formula  symmetry  functional  mean atomic volume [Å^3/atom]
Ti3Te2O12  P-3  r2SCAN  13